{"compound": "Ca7Bi2S10", "space_group": "R-3m", "method": "r2SCAN+rVV10", "formation energy [eV/atom]": -1.94}
{"compound": "post-perovskite CaRhO3", "method": "r2SCANh", "formation energy [eV/atom]": -1.91}
{"compound": "TaPd6Tl", "space_group": "P-6m2, #187", "method": "DFT (PBE)", "formation energy [eV/atom]": -0.28}
{"compound": "CaScIrO6", "space_group": "P21, #4", "method": "r2SCAN+rVV10", "formation energy [eV/atom]": -2.11}
{"compound": "LiYO2", "space_group": "Pnma, #62", "method": "DFT (PBEsol)", "formation energy [eV/atom]": -3.00}
{"compound": "Na3(BF4)I2", "space_group": "I-42m, #121", "method": "DFT (PBE)", "formation energy [eV/atom]": -2.25}
{"compound": "WNiIr2", "space_group": "Cmcm, #63", "method": "r2SCAN meta-GGA", "formation energy [eV/atom]": -0.23}
{"compound": "Fe3V3O10", "space_group": "P1", "method": "r2SCAN+U", "formation energy [eV/atom]": -2.10}
{"compound": "BaCrVF7", "space_group": "C2", "method": "r2SCAN meta-GGA", "formation energy [eV/atom]": -3.46}
{"compound": "NiVReO7", "space_group": "R3", "method": "r2SCAN+U", "formation energy [eV/atom]": -1.85}
{"compound": "HfZrAuZn", "space_group": "P4/nmm", "method": "r2SCAN meta-GGA", "formation energy [eV/atom]": -0.34}
{"compound": "MgCd2(O2)3", "space_group": "C2/m, #12", "method": "r2SCANh", "formation energy [eV/atom]": -0.98}
{"compound": "MgFeSn4", "space_group": "I422, #97", "method": "DFT (PBEsol)", "formation energy [eV/atom]": 0.04}
{"compound": "Cs3GaF6", "space_group": "C2/m, #12", "method": "r2SCAN+rVV10", "formation energy [eV/atom]": -3.10}
{"compound": "Hg2WO4", "space_group": "C2/c", "method": "r2SCAN+U", "formation energy [eV/atom]": -1.44, "observed": "Hg2WO4 (phase not stated): formation enthalpy = -958 kJ/mol (298 K)"}
{"compound": "Ba2Mg2Ti3O10", "space_group": "P4/mmm, #123", "method": "DFT (PBE)", "formation energy [eV/atom]": -2.88}